Calculated properties

GGA-PBEsol run on Ti3PtSi4 [Pm], neutral titanium on the platinum site, 32-atom supercell finished: N(E) within ~0.4 eV of E_F = 0.583 states/eV per atom
GGA-PBEsol run on Pd2AgAuSb8 [I4/mmm] finished: N(E) within ~0.4 eV of E_F = 0.400 states/eV per atom, highest zone-center phonon frequency of the computed cell = 148.1 1/cm, E_mix (ref. PdAuSb4 and PdAgSb4, both P4/mmm) = 0.552 meV/atom
r²SCAN run on MnAsS4, neutral arsenic on the sulfur site (next to 1 As and 2 Mn) in a sheet, 36-atom supercell finished: N(E) within ~0.4 eV of E_F = 0.186 states/eV per atom, near-E_F spin polarization = -15.78 %, total magnetization of the cell = 13.62 Bohr magnetons, maximum local spin moment = 2.957 Bohr magnetons
GGA-PBEsol run on Ru2Rh [P-3m1] finished: N(E) within ~0.4 eV of E_F = 1.003 states/eV per atom
BLYP run on CsCl-type PdAl (remark: doubtful) finished: N(E) within ~0.4 eV of E_F = 0.324 states/eV per atom
GGA-PBEsol run on In2BP2As [Cm] finished: N(E) within ~0.4 eV of E_F = 0.059 states/eV per atom
SOGGA run on Ti3WSi8 [C222], silicon-site indium (next to 9 Si, 4 Ti and 1 W), 1-in-16 replacement finished: N(E) within ~0.4 eV of E_F = 0.333 states/eV per atom
r²SCAN run on HfCo8 [I4/mmm], cobalt-site nickel (next to 10 Co and 2 Hf), 1-in-24 replacement finished: N(E) within ~0.4 eV of E_F = 0.809 states/eV per atom, near-E_F spin polarization = -68.53 %, total magnetization of the cell = 36.36 Bohr magnetons, maximum local spin moment = 1.802 Bohr magnetons